an O vacancy near the interface of amorphous HfO2 on amorphous In2O3, 3.7 Å into the amorphous In2O3 from interface 1, at a site bonded to 3 In by HSE06 (remark: one site in one model; a metastable level; the glass itself may hold the carrier; this method missed its lab check) => Fermi level above the amorphous In2O3 VBM at which charge states +1 and 0 have equal formation energy 1.68 eV, energy from the +1/0 transition level up to the amorphous In2O3 CBM 0.36 eV, Fermi level above the amorphous HfO2 VBM at which charge states +1 and 0 have equal formation energy 1.92 eV, energy from the +1/0 transition level up to the amorphous HfO2 CBM 3.64 eV
monoclinic HfO2 in P2_1/c, substitutional technetium on the hafnium site, charge -1, spin 1, about C1 symmetry, nucleus: Hf with 7 O at 2.04 to 2.25 Å, 3.39 Å from the atom with the most spin by HSE06 => spin density integrated over the atom's Voronoi cell 0.001 electrons, N_d↑ − N_d↓ in the atom's PAW sphere 0.001 electrons
clean MgO(100) surface, ordered monolayer of the sulfonic acid C12H26O3S (R-SO3H → RSO3* + H*, R = dodecyl, H* on a surface anion), packing density 3.79 molecules/nm², 1 per supercell by BEEF-vdW on rev-vdW-DF2 geometries (remark: not checked against measurements) => energy of reaction per attached molecule starting from the unfunctionalised substrate and the gas (negative if downhill) -2.13 eV
H-free amorphous silicon oxycarbide with 9 at.% C (Si42C10O64 model), reaction Si-C + H2S → Si-SH + H-C of one molecule with one Si-C bond, at one 1.94 Å bond picked for a low transition state, with the attacked Si bonded to 3 O and 1 C, and the leaving C to 4 Si at angles of 106°, 110° and 114° to the bond, with the molecule beside it, before it reacts by r²SCAN+rVV10 (remark: the glass is a bond-switching model) => distance between the attacked Si and the leaving C 1.94 Å, internuclear distance r between the attacked silicon and the sulfur of the attacking molecule 3.84 Å, interatomic distance between the reacting molecule's S and the migrating H 1.34 Å, distance between the leaving C and the transferred H 4.60 Å
polar Pca2₁ Hf0.5Zr0.5O2 with anion-site N at 3.12% and charge-compensating O vacancies at 1.56% of the O sites, (111) film with ε_xx = ε_yy = -2% in the film plane, one quasirandom Hf16Zr16O61N2 supercell, monodomain, index 1 for the long axis, index 3 for the polarization direction relative to fluorite by r²SCAN+rVV10 => clamped-ion e33 0.61 C/m², internal-strain contribution to the piezoelectric constant e33 -2.12 C/m², clamped-ion elastic constant C33 463 GPa
gaseous VCpF⁻, quintet, anion of: (cyclopentadienyl)fluorovanadium by ωB97X-D3(BJ) (remark: a ground state's spin is unsure; the ion is at best metastable) => Hirshfeld atomic charge of V -0.15 e, total Hirshfeld charge of the cyclopentadienyl group -0.44 e, Hirshfeld atomic charge of F -0.41 e, Hirshfeld N_α − N_β for the V atom 3.56, Hirshfeld spin density on the cyclopentadienyl ligand 0.38, Hirshfeld N_α − N_β for the F atom 0.07
transition state for diffusion of N into the Si-terminated C49-TiSi2(021) surface, axes a < c < b, the most weakly bound atom of an adsorbed layer of 9.8 N atoms/nm² (8 per cell), with the others left on the surface, between its most stable site on the surface and that up to 2.37 Å deep by rev-vdW-DF2 (remark: the real surface would probably be partly covered by its own adatoms; the layer reconstructs the surface, and other reconstructions may be lower; the highest saddle may be that of a move along the surface; rough, as the saddle is mainly a motion of other atoms) => vibrational wavenumber of N in the frozen host (lower of two modes normal to the path) 386 1/cm, higher of the two N vibrational frequencies perpendicular to the path (host atoms fixed) 559 1/cm
cyclo[CH(SiH3)CHCHCHCH](ad) → C5H5(ad) + SiH3(ad) reaction on the Si termination of HfSi(210) (unit cell with b < c < a) by harmonic transition-state theory on RPBE//rev-vdW-DF2 => decadic logarithm of the forward rate coefficient in s⁻¹ at 200 °C 9.2, decadic logarithm of the forward rate coefficient in s⁻¹ at 300 °C 9.9, decadic logarithm of the forward rate coefficient in s⁻¹ at 400 °C 10.5, lg(k_rev/s⁻¹) at 300 °C, site-normalised, unit coverages 4.4, reactive sticking coefficient at 300 °C (log10) -3.7
amorphous GaZnO_x (Ga/Zn = 5/1), Ga atom (bonded to 5 O at 1.85 to 2.07 Å) (the higher in coupling of 2 such), defect-free, melt-quenched sample 6 by LAK on r²SCAN geometries (remark: such values missed their lab check; a learned potential made the glass; the sign means little, as η is near 1) => C_Q(⁷¹Ga) 7.7 MHz
rutile TiO2 in P42/mnm, Al on Ti's site next to F on O's site, charge -1, spin 1/2, about C1 symmetry, nucleus: O with 1 Al at 1.88 Å and 2 Ti at 1.89 to 1.98 Å, 1.98 Å from the atom with the most spin by DD-PBE0 on HSE06 geometries => isotropic ¹⁷O hyperfine constant A_iso 2.05 MHz, anisotropic part b of the ¹⁷O hyperfine interaction (A∥ = a_iso + 2b) 0.44 MHz, nuclear quadrupole coupling constant of ¹⁷O 1.90 MHz, spin density integrated over the atom's Voronoi cell -0.005 electrons
RhSi (rhodium monosilicide) in Pnma, isolated [100] nanowire with a diameter of 0.79 nm, made, 20-atom Rh10Si10 repeat unit, axial transport at 300 K by RPBE on rescaled r²SCAN geometries (remark: not checked against measurements; partly reconstructed from the ideal cut) => G_ball (ΔE_F = -0.2 eV) 1.61 G₀, G_ball (ΔE_F = -0.1 eV) 1.86 G₀, G_ball (ΔE_F = +0.1 eV) 1.47 G₀, G_ball (ΔE_F = +0.2 eV) 1.92 G₀
pristine cobalt (0001) substrate, surface Co atom (bonded to 9 Co, and to C and O of the adsorbate; level with the adsorbate-free surface's top heavy atom; one of 3 alike) beside the adsorbed product of the step CCTBA → CO* + C11H10Co2O5* (CCTBA dissociates at its Co-C bond), at a coverage of 1.19/nm² by PBEsol ΔSCF on r²SCAN+rVV10 geometries (remark: its lab check passed, but had no case like this; its calibration, in a metal, may not carry over; the product may have lower forms; about the mean of a spin-split line) => Co 2p3/2 BE (vs. E_F, one-point calibration to experiment) 778.22 eV
Al3Zr in I4/mmm, randomly placed interstitial C atoms, D023 structure, 5.8 per 100 lattice sites by PBEsol => mass density 4.14 g/cm³, (V − V_perfect)/V_perfect at equal number of lattice sites (uncertainty ≥ 0.5 pp) 2.7 %
C diffusion along the coherent interface of Rh(111) with Ru(0001), matched at 1:1 surface cells, rotated by 0°, Ru strained by -0.6% and -0.6% by RPBE (remark: the same calculation in r2SCAN missed its lab check; an idealized interface) => energy barrier for interstitial carbon migration parallel to [-101] 1.47 eV, energy barrier for interstitial carbon migration parallel to [1-21] 1.47 eV
amorphous oxide with a metal composition of In:Ga:Zn = 2:1:2, In atom (bonded to 5 O; to 6 O without the defect; 2.69 Å from the defect) at an O vacancy (charge +2; the missing O was bonded to 2 In, 1 Ga and 1 Zn; nearest metals Zn at 2.0 Å, Ga at 2.5 Å, In at 2.6 Å, In at 2.7 Å and Ga at 2.8 Å) by LAK on r²SCAN geometries (remark: such values missed their lab check, which had only other elements; a learned potential made the glass) => C_Q (e²qQ/h) of ¹¹⁵In -203 MHz
Si-N bond breaking in silicon nitride (modeled by the cluster SiH(OH)2-NHSiH3) by an aqueous etchant of HF plus HCl, with 3 extra water molecules treated explicitly, 1 mol L⁻¹ preassembled etchant, via an associative pathway by ωB97M-V/C-PCM//B3LYP-D4 (remark: this method missed its lab check; ωB97M-V's Si-N barriers are far below those from measured etch rates) => Δ‡G at 25 °C (greatest increase from the reactants or any preceding local minimum) 18.3 kJ mol⁻¹, log₁₀(k_TST/s⁻¹) per bond (25 °C, [preassociated etchant] = 1 M) 9.6
chlorine-doped 2H-WS2 (P63/mmc) at a doping concentration of 2.3×10²¹ cm⁻³ (6.25% of S sites), 3D bulk layered phase, charge-neutral ordered dopants, undoped r2SCAN+rVV10 cell, 3m dopant site by r²SCAN on r²SCAN+rVV10 geometries (remark: not checked against measurements; another form is close in energy, and other methods may prefer it) => SOC-induced change in E_F − E_CBM (undoped host, rigid-band approximation, same electron concentration) -0.013 eV
pristine copper (111) substrate, C atom (bonded to 3 H and C; one of 2 alike) of intact adsorbed 3-hexyne, at a coverage of 0.67/nm² by r²SCAN ΔSCF on r²SCAN+rVV10 geometries (remark: not checked against measurements) => core-level C 1s binding-energy shift (relative to C bonded to 3 H and C in gaseous hexyne, after adding the adsorbate-free surface's work function) -1.21 eV, initial-state part of the C 1s shift (relative to C bonded to 3 H and C in gaseous hexyne, after adding the adsorbate-free surface's work function) 0.83 eV, final-state (screening) part of the C 1s shift (relative to C bonded to 3 H and C in gaseous hexyne, after adding the adsorbate-free surface's work function) -2.04 eV
zinc-blende-type ZnO alloyed with Li and Y at cation fractions of 4.17% and 4.17%, respectively, zero pressure, one Zn44Li2Y2O48 SQS by PBEsol (remark: not checked against measurements) => cell length a 4.568 Å
reaction Si3H8* → SiH3SiH2SiH2* + H* on Si-terminated tetragonal MoSi2(112) precovered with 3.6 (Cp) per nm², simulation cell of 1.65 nm² in the surface plane by harmonic transition-state theory on RPBE//rev-vdW-DF2 (remark: the layer rearranges into a higher form than its reference, and a lower one may exist; the search may have missed a lower arrangement of the layer) => lg(k_rev/s⁻¹) at 300 °C, site-normalised, unit coverages 3.5, log10 of the reactive uptake coefficient at 300 °C, excluding site blocking by the layer -23.1
reaction of SiHCl2OH with H2O to form SiHCl(OH)2 and HCl in the gas phase by ωB97M-V//ωB97X-D3(BJ) => ΔH_r(T = 298 K) -15.6 kJ mol⁻¹, reaction Gibbs energy Δ_rG at 100 °C and 1 bar -16.2 kJ mol⁻¹, reaction Gibbs energy Δ_rG at 200 °C and 1 bar -16.5 kJ mol⁻¹, reaction Gibbs energy Δ_rG at 300 °C and 1 bar -16.9 kJ mol⁻¹, reaction Gibbs energy Δ_rG at 400 °C and 1 bar -17.4 kJ mol⁻¹
zinc-blende SiGe in F-43m, vacancy–B complex (VSi–BGe), an ordered alloy, charge -1, C3v symmetry, local vibrational mode: the 2nd highest of 3, in a phonon gap by r²SCAN (remark: the ground state's spin is unsure; another spin is lower in r2SCAN) => mode kinetic energy fraction on the defect B 0.40, largest single-atom fractional contribution to the mode kinetic energy among the 3 Si neighbors 2.03 Å away from the B of the defect 0.12, mode KE fraction on one Si at 2.03 Å from defect B (2nd highest of 3 values) 0.11, mode KE fraction on one Si at 2.03 Å from defect B (3rd highest of 3 values) 0.11, mode kinetic energy fraction on the top contributor of 3 nearby Ge atoms 0.07, fraction of the mode's kinetic energy on a nearby Ge atom (2nd largest contribution among 3 such atoms) 0.06
Ni at the coincidence interface of Ru(0001) with N-terminated WC-type TaN(0001), substituting on the most compressed Ru site, one solute atom per 1.01 nm², matched at 16:13 surface cells, rotated by 13.9°, TaN strained by 2.2% and 2.2% by r²SCAN (remark: not checked against measurements; an idealized interface, with no sites tried inside the TaN) => impurity segregation energy with respect to the substitutional position in bulk Ru (negative = attractive) -0.45 eV
an extra Ag atom in hydrogenated amorphous silicon carbide (SiC:H) with 42% H, charge 0, mean over cells by r²SCAN (remark: the glass is a bond-switching model) => N↑ − N↓ in the initial state of migration 1 μ_B, NN distance of Ag (initial state, IS, of the migration path) 2.00 Å, glass strain energy at the initial minimum of the migration path 0.39 eV
c-boron nitride, vacancy–Be complex (VN–BeB), defect charge of +2 by r²SCAN (remark: such values missed their lab check, which had only other elements) => average change in boron 1s binding energy from its perfect-crystal value for 3 atoms 2.4 Å from the defect center (initial-state approximation) 2.09 eV, average change in boron 1s binding energy from its perfect-crystal value for 3 atoms 3.1 Å from the defect center (initial-state approximation) 0.83 eV
elementary step SiI3N(C(CH3)(NCH3))(CH3)* → SiI3* + Me-amd* on Ni/Si-terminated NiSi(010), axis setting b < a < c, Me-amd: N,N'-dimethylacetamidinate by harmonic transition-state theory on rev-vdW-DF2 (remark: this method missed its lab check on barriers; the path may rise further; only an estimate, as no saddle converged; further bonds break past the saddle) => reactive sticking coefficient at 300 °C (log10) 0.0
HfO2 (polar orthorhombic Pca2₁) doped with Lu on 6.25% of the cation sublattice and charge-balanced by vacancies on 1.56% of O sites, (001) film, 0% biaxial strain, Hf30Lu2O63 SQS cell, homogeneous polarization switching via the tetragonal phase by r²SCAN (remark: not checked against measurements) => ΔE_sw (switching barrier) 70.7 meV per formula unit, E_reversed − E_initial (dopants fixed in place) 11.6 meV per formula unit, switched charge density along c divided by two (P_s) 48.0 μC/cm²
IrCl3 on Ir(111) with 21.3 preadsorbed B atoms per nm², simulation cell of 1.03 nm² in the surface plane by rev-vdW-DF2 (remark: this method missed its lab check on clean surfaces; the surface itself rearranges; it may split as it lands; the search may have missed a lower arrangement of the layer) => surface binding energy of the adsorbate, E_b (negative if bound) -5.73 eV
amorphous In-Zn oxide (In:Zn = 2:1), In atom (neighbours O at 2.09, 2.14, 2.15, 2.25 and 2.33 Å; nearest metal Zn at 3.09 Å; 2.21 Å from the defect) at an O vacancy with one H 3.1 Å away (charge 0; as H on metal; the missing O was bonded to 3 In and 1 Zn; the metals nearest to the vacant site are In at 1.8 Å, In at 2.2 Å, In at 2.2 Å, In at 3.4 Å and In at 3.5 Å) by LAK on r²SCAN geometries (remark: not checked against measurements; a learned potential made the glass; the structure isn't a minimum in HSE06; the isotropic part lacks core polarization; this form is never the stable one in HSE06) => ¹¹⁵In Fermi contact hyperfine coupling 123 MHz, smallest-magnitude principal value of the ¹¹⁵In hyperfine tensor 111 MHz, second-strongest principal hyperfine coupling to the indium-115 nucleus 113 MHz, ¹¹⁵In A-tensor principal value (largest by absolute value) 144 MHz
reaction Al(dmap)(CH3)2* → Al(dmap)(CH3)* + CH3* on Al/Cu-terminated η2-CuAl(001) (axes b < c < a), dmap: 1-dimethylamino-2-propoxide by harmonic transition-state theory on rev-vdW-DF2 (remark: this method missed its lab check on barriers) => decadic logarithm of the forward rate coefficient in s⁻¹ at 200 °C 8.5, decadic logarithm of the forward rate coefficient in s⁻¹ at 300 °C 9.3, decadic logarithm of the forward rate coefficient in s⁻¹ at 400 °C 9.9, lg(k_rev/s⁻¹) at 300 °C, site-normalised, unit coverages 6.2, reactive sticking coefficient at 300 °C (log10) 0.0
zinc-blende aluminium phosphide, Sr at the Al position (SrAl), using elemental reference phases for the atomic chemical potentials by HSE06 (remark: not checked against measurements) => midgap formation energy 2.11 eV, lowest-formation-energy charge state at midgap -1 e, formation energy in the 0 charge state with the Fermi level at the valence band maximum 2.28 eV, formation energy in the -1 charge state with the Fermi level at the valence band maximum 3.25 eV
cubic indium sesquioxide, As at the O position (AsO), charge +2, spin 1/2, about C1 symmetry, nucleus: As with 1 O at 1.79 Å and 3 In at 2.43 to 2.76 Å, part of the defect and with the most spin by PBEsol on HSE06 geometries (remark: this charge is never the stable one) => C_Q(⁷⁵As) -265 MHz, spin density integrated over the atom's Voronoi cell 0.517 electrons